Calculated properties

crystal; case; functional; remark; result
alpha-Al₂O₃; pair made of substitutional Mg on the Al site and substitutional Y on the Al site (MgAl–YAl), charge +1, spin 1, about C1 symmetry, nucleus: O with 4 Al at 1.88 to 2.05 Å, 2.44 Å from the atom with the most spin; r2SCAN on HSE06 geometries; in a test radical the isotropic part was over 25% off the all-electron value; "¹⁷O Fermi contact term -15.0 MHz; anisotropic part b of the ¹⁷O hyperfine interaction (A∥ = a_iso + 2b) -16.0 MHz"
wurtzite GaN with Ca on 4.17% of the cation sites and Ge on 4.17% of the cation sites; stress-free, one quasi-random Ga44Ca2Ge2N48 cell, single domain; GGA-PBEsol; the same calculation in r2SCAN+rVV10 missed its lab check; "33 component of the piezoelectric strain tensor d 3.1 pm/V; 31 component of the piezoelectric strain tensor d -1.6 pm/V; 15 component of the piezoelectric strain tensor d -3.6 pm/V; effective thin-film piezoelectric constant d33,f, clamped in plane, along c 2.22 pm/V"
GaN; substitutional Mo on the Ga site (MoGa), charge +1, spin 1, about C3v symmetry, nucleus: N with 4 Ga at 1.93 to 1.96 Å, 4.49 Å from the atom with the most spin, mean of 6 alike; DD-PBE0 on HSE06 geometries; -; "isotropic ¹⁴N hfcc 0.50 MHz; dipolar hyperfine coupling T of ¹⁴N (A∥ = A_iso + 2T) 0.10 MHz; CQ(¹⁴N) -0.07 MHz; site spin magnetisation (Voronoi-cell integration) 0.003 electrons"
the aqueous cleavage of the In-As bond of In(OH)2(H2O)-AsH2 (a cluster model of InAs) by water; no further explicit waters, etchant at 1 mol/L, hydrolysis; r2SCAN-D4/SMD//B3LYP-D4; "this method missed its lab check; the metal has fewer neighbors than in many solids, so may react far more easily than its film; the metal may hold too few waters; ωB97M-V's barriers on metals are below measured ones"; "free energy of activation ΔG_act (25 °C, max. rise from reactants or any prior minimum) 98.5 kJ/mol; log₁₀(k_TST/s⁻¹) per bond (pure H₂O, 25 °C) -4.5"
interstitial H near the interface of Si2N2O on Si(001); 1.0 Å into the Si from interface 1, bonded to 1 Si at charge +1, bonded to 1 Si at charge -1; HSE; "one site in one model; this method missed its lab check"; isotropic hyperfine coupling constant A_iso of the 29Si nucleus with the most spin density, charge state 0 -216.8 MHz
hydroxylated α-cristobalite SiO₂(101) (single silanols, 4.9 OH/nm²); "reaction Al-O-H* + ZrCl4 → Al-O-ZrCl3* + HCl (next cycle's ligand exchange; following O-H* + AlMe3 → O-AlMe2* + CH4 and then O-AlMe2* + H2O → O-AlMe(OH)* + CH4 and then O-AlMe(OH)* + H2O → O-Al(OH)2* + CH4; the grafted Al is bonded to one O and one OH of the surface), simulation cell of area 1.63 nm²"; HSE06-D3(BJ)//r2SCAN+rVV10; the starting surface has a lower form; "calculated E_gap (thin slab, incl. surface states, before reaction) 7.22 eV; slab HOMO energy vs. vacuum before reaction -8.48 eV; E_LUMO of the slab vs. vacuum (before the step) -1.26 eV; calculated thin-slab band gap including surface states at the transition state 5.56 eV; calculated electronic gap of the thin slab model with its surface states following the reaction and release of any volatile product 5.81 eV; highest occupied level of the slab relative to the vacuum level after the reaction and removal of any gaseous product -8.83 eV"
gaseous TiCl3(hfac); name: trichloro(hexafluoroacetylacetonato)titanium; binary-encounter-Bethe (BEB) theory on G0W0 levels//ωB97X-D3(BJ); not checked against measurements; "σ_ion (total, electron impact, 100 eV) 30.3 Å²; σ_ion (total, electron impact, 200 eV) 25.9 Å²; σ_ion (total, electron impact, 500 eV) 16.2 Å²; σ_ion (total, electron impact, 1000 eV) 10.1 Å²"
gaseous Co(CO)2(NO)(PMe3); name: dicarbonyl(nitrosyl)(trimethylphosphine)cobalt; ωB97M-V//ωB97X-D3(BJ); spin-contaminated; change in cation energy upon geometry optimization from the neutral structure -0.52 eV
reaction Co(iPr-amd)2(g) → Co(s) + 3/2 HiPr-amd(g) + 1/2 CH3CH(CH3)NCCH2(g) + 1/2 CH3CN(g) + 1/4 C2H4(g); HiPr-amd: N,N'-diisopropylacetamidine, iPr-amd: N,N'-diisopropylacetamidinate; optB88-vdW//rev-vdW-DF2; this method missed its lab check, putting depositions too far uphill; "reaction energy from total electronic energies 0.33 eV; thermodynamic driving force as ΔG of reaction at 200 °C, each gas at 1 bar -1.38 eV; thermodynamic driving force as ΔG of reaction at 300 °C, each gas at 1 bar -1.70 eV; thermodynamic driving force as ΔG of reaction at 400 °C, each gas at 1 bar -2.03 eV"
intermediate of the gas-phase oxidative addition Pt(acac)2 + CH4 → PtH(acac)2(CH3); "singlet, with both the old and the new bonds; acac: acetylacetonate"; PBE0-D3(BJ)//ωB97X-D3(BJ); not checked against measurements; H_rel (298 K, separated reactants as zero) 149.9 kJ/mol
aqueous cleavage of the Zn-O bond of Zn(OH)(H2O)2-OZn(OH)(H2O)2 (a cluster model of an oxide of In, Ga, Zn or Sn, such as IGZO or ITO) by acid hydrolysis with H3O⁺; hydrolysis reaction, 3 additional explicit waters, etchant concentration 1 mol/L; ωB97M-V/SMD//B3LYP-D4; "this method missed its lab check; the metal has fewer neighbors than in many solids, so may react far more easily than its film; the metal may hold too few waters; ωB97M-V's barriers on metals are below measured ones; forms with a further bridge, which can be much lower, were left out"; "gas-phase electronic contribution to ΔG‡ at 25 °C 23.8 kJ/mol; solvation contribution to the Gibbs free energy of activation (implicit solvent, 25 °C) 13.4 kJ/mol; ZPE correction to the activation free energy at 25 °C -3.1 kJ/mol"
O_i point defect near the interface of a-HfO₂ on a-In₃GaZn₂O₈; at a depth of 5.1 Å in amorphous HfO₂ from interface 1, bonded to 3 Hf + 1 O for q = +2 and to 3 Hf for q = -2; HISS; "one site in one model; one charge is only metastable; the glass itself may hold the carrier; the defect moves or rebonds away from this site; a charge may be bound only by the small cell; the same calculation in HSE06 missed its lab check"; +1/0 CTL referenced to the VBM of amorphous In₃GaZn₂O₈ -0.07 eV